[HSE06 with spin–orbit coupling] ordered Zr0.5Ti0.5O2 (space group I41/a), electrons in the conduction band: maximum power factor per unit relaxation time (PF/τ) at room temperature = 22 ×10¹⁰ W/(m K² s), maximum power factor per unit relaxation time (PF/τ) at 600 K = 42 ×10¹⁰ W/(m K² s), maximum power factor per unit relaxation time (PF/τ) at 900 K = 49 ×10¹⁰ W/(m K² s)
[r2SCAN with spin–orbit coupling] InSe3 (space group P1), valence-band holes (remark: The undoped crystal's own electrons and holes change the coefficient by 10 μV/K or more up to 10¹⁹ per cm³ at 900 K, and the second set's often at heavier doping and lower temperature too. Those values, of which some even have their sign reversed, hang on the gap, and on giving electrons and holes the same relaxation time. r2SCAN usually makes a gap too narrow. HSE06 gives these bands a gap of 1.37 eV): maximum power factor per unit relaxation time (PF/τ) at room temperature = 13 ×10¹⁰ W/(m K² s), maximum power factor per unit relaxation time (PF/τ) at 600 K = 20 ×10¹⁰ W/(m K² s), maximum power factor per unit relaxation time (PF/τ) at 900 K = 23 ×10¹⁰ W/(m K² s)